First-principles data

compound & case & functional & remark & result \\
\hline
a-Al2O3 with a surface OH coverage of 7.2 per nm² & inhibitor layer of methanesulfonic acid (bound by MeSO3H + OH* → CH3SO3* + H2O), slab cell with a surface area of 1.11 nm² & optB88-vdW//r2SCAN+rVV10 & r2SCAN+rVV10 missed its lab check on layers' densities and losses; one patch of a glass that a learned potential made; the slab has a lower form & θ_sat, until sites run out or further molecules gain over 1.0 eV less than the first 3.6 molecules per nm² \\
methylated amorphous SiO2 with 2.8 × 10¹⁴ Si-CH3/cm² and 1.4 × 10¹⁴ OH/cm² (SiOCH model) & inhibitor layer of phenylphosphonic acid (bound by PhPO3H2 + OH* → PC6H6O3* + H2O), slab cell with a surface area of 1.45 nm² & r2SCAN+rVV10 & this method missed its lab check on layers' densities and losses; another form might fill its gaps; one patch of a glass that a learned potential made; the slab may have a lower form; this layer may not form & θ_sat, until sites run out or further molecules gain over 0.6 eV less than the first 0.7 molecules per nm² \\
clean TiN(100) & inhibitor layer of bis(dimethylamino)dimethylsilane (bound by SiMe2(NMe2)2 → SiC4H12N* + C2H6N*), slab cell with a surface area of 1.78 nm² & r2SCAN+rVV10 & this method missed its lab check on layers' densities and losses & θ_sat, until sites run out or further molecules gain over 0.5 eV less than the first 1.1 molecules per nm² \\
bare W(110) & inhibitor layer of pyrrole (bound by pyrrole → C4H4N* + ½ H2), 1.48 nm² cell & RPBE//r2SCAN+rVV10 & r2SCAN+rVV10 missed its lab check on layers' densities and losses; the full layer is unfavourable at 200 °C and 100 Pa & θ_sat, until sites run out or further molecules gain over 2.0 eV less than the first 4.7 molecules per nm² \\
bare Mo(110) & inhibitor layer of acetylacetone (enol) (bound by Hacac → C5H7O2* + ½ H2), 1.54 nm² cell & r2SCAN+rVV10 & this method missed its lab check on layers' densities and losses; this form may be reached only by further steps & θ_sat, until sites run out or further molecules gain over 2.0 eV less than the first 3.3 molecules per nm² \\